Calculated properties

tetragonal MnCuAl intermetallic (P4/nmm, #129)
functional: r²SCAN
E<sub>f</sub>: -0.09 eV per atom

rhombohedral Cd<sub>2</sub>Sn<sub>2</sub>SeTe<sub>3</sub> (R3m, #160)
functional: r²SCAN
E<sub>f</sub>: -0.38 eV per atom